## amorphous gallium zinc oxide with an atomic Ga:Zn ratio of 5:1, O atom (of a hydroxyl; neighbours Ga at 2.08 Å (which has 5 O), Ga at 2.10 Å (5 O), Ga at 2.14 Å (5 O); H at 0.970 Å; 0.97 Å from the defect) at interstitial H (charge +1; as a hydroxyl; nearest metals Ga at 2.5 Å, Ga at 2.5 Å, Zn at 2.5 Å, Zn at 2.5 Å and Ga at 2.6 Å)
r2SCAN with a full core hole results
remark: such values missed their lab check; a learned potential made the glass; includes a lasting rearrangement of the glass
chemical shift of the O K absorption edge onset vs. the same atom with the defect absent: 1.68 eV
E_centroid(with defect) − E_centroid(without defect) for the same atom's O K-edge absorption: 0.91 eV